Simulation summary

formula & symmetry & system & functional & remark & result \\
\hline
InGa4P2Sb3 & R3m & at 2 GPa & r2SCAN & - & DOS near E_F (about ±0.2 eV) 0.027 states/eV per atom \\
GaPdSn & F-43m & - & HSE06 & - & DOS near E_F (about ±0.2 eV) 0.290 states/eV per atom; average v_F 12.10 10⁵ m/s; shear modulus (VRH average) 24.47 GPa; aggregate Young's modulus Y (VRH) 67.38 GPa; elastic modulus C11 118.4 GPa; elastic modulus C12 77.51 GPa \\
NbTa4W & C2/m & biaxially strained by -1.6% in the (010) plane & PBEsol & without LO-TO splitting & highest phonon wavenumber at q = 0 (without LO–TO splitting) 217 1/cm \\
HgPbCl6 & R-3 & - & optB88-vdW & without LO-TO splitting & highest phonon wavenumber at q = 0 (without LO–TO splitting) 237 1/cm \\
Ge2HfTa2Zr & I4mm & - & PET-OMAD-S (machine-learned potential) & - & ΔE_f -0.67 eV atom⁻¹ \\
AsCu2GaSe4 & I-42m & - & PET-OMat-S (machine-learned potential) & - & lowest ω_opt(Γ) (< 0 if imaginary) 52.22 1/cm \\
2H-niobium diselenide & P63/mmc & biaxially strained by +3% in the (0001) plane & rVV10 & - & DOS near E_F (about ±0.2 eV) 1.094 states/eV per atom; strain energy per atom 21.13 meV atom⁻¹; average in-plane normal stress (+ tensile, − compressive) 4.578 GPa \\
VW & Fd-3m & - & r2SCAN+SOC & - & atomic volume 14.6 A^3/atom \\
Pb6SSeTe4 & C2/m & - & GFN1-xTB (tight binding) & - & atomic volume 28.0 A^3/atom \\
AlFeGe & P4/nmm & shear strain of +6.75% between the [110] and [001] directions & r2SCAN & - & lowest ω_opt(Γ) (< 0 if imaginary) 153.3 1/cm \\
BaMgO8S2 & R-3 & biaxially strained by -1.2% in the (10-10) plane & r2SCAN & - & strain energy per atom 1.311 meV atom⁻¹; average in-plane normal stress (+ tensile, − compressive) -1.402 GPa \\
CaFeO3 & Pm-3m & on the lattice of BaFeO3 & HSE06 & - & lowest ω_opt(Γ) (< 0 if imaginary) -103.9 1/cm \\
CdHg3STe3 & Amm2 & - & Stillinger-Weber (force field) & - & atomic volume 31.3 A^3/atom \\
CuZn3 & P63/mmc & - & SOGGA & - & atomic volume 12.9 A^3/atom \\
Mg2O4Pt & Cmmm & - & PBEsol & - & hole conductivity effective mass (directional harmonic mean) 1.602 m_e; shear modulus (VRH average) 68.10 GPa; aggregate Young's modulus Y (VRH) 171.0 GPa; Poisson's ratio (Hill) 0.255; v_L (polycrystal) 5.604 km s⁻¹ \\
AgCu2Ni & P4mm & - & PBEsol & - & DOS near E_F (about ±0.2 eV) 0.537 states/eV per atom; average v_F 5.017 10⁵ m/s; shear modulus (VRH average) 46.17 GPa; aggregate Young's modulus Y (VRH) 126.6 GPa; elastic modulus C11 224.7 GPa; elastic modulus C12 110.6 GPa \\